At the DD-PBE0 on HSE06 geometries level, Cd on Ga's site in β-Ga2O3 (C2/m) (charge 0, spin 1/2, on the Ga site with 6 O at a mean 2.00 Å, about C1 symmetry, nucleus: Cd with 6 O at 2.11 to 2.26 Å, part of the defect, 2.17 Å from the atom with the most spin) shows a net spin on the atom (in its Voronoi cell) of 0.101 electrons.

According to LC-ωPBE-D3(BJ)/SMD//B3LYP-D4, H2O attack on the Si–Si bond of the silicon model cluster Si(OH)3–Si(OH)3 in aqueous solution (+3 explicit H2O, pure H2O, associative) (remark: this method missed its lab check; the change with temperature is unreliable) has a log10 of the Eyring rate per bond in s⁻¹ (80 °C, in pure water) of -7.1 and a log10 of the Eyring rate per bond in s⁻¹ (160 °C, in pure water) of -5.3.

According to r²SCAN, Ir at the Σ5 (310)[001] symmetric tilt grain boundary in bcc Mo (substituting for Mo 2.1 Å from the boundary plane, one solute atom per 0.78 nm²) (remark: this method missed its lab check) has a segregation energy from a substitutional site in bulk Mo (negative if bound) of -0.64 eV.

At the HSE06 level, Au on Si's site next to Ga on Si's site in diamond cubic Si (Fd-3m) (charge +1, spin 1/2, about Cs symmetry, nucleus: Si with 4 Si at 2.36 Å, 3.78 Å from the atom with the most spin) (remark: the isotropic part lacks core polarization) shows a principal ²⁹Si hyperfine value (smallest in size) of -6.29 MHz, a principal ²⁹Si hyperfine value (middle in size) of -6.48 MHz and a principal ²⁹Si hyperfine value (largest in size) of -15.8 MHz.